formula & space group & case & functional & remark & mean nearest-neighbor separation [Å] \\
\hline
Ag1 Co2 & I4/mcm & at the lattice parameters of Co₂Cu & DFT (PBEsol) & doubtful & 2.120 \\